Computed values

With ωB97X-D3(BJ), we obtain for gaseous NH2Cl⁻ (doublet, in loosely held pieces, anion of: chloroamine) a shortest N-H distance of 1.028 Å and a N-Cl distance of 3.333 Å.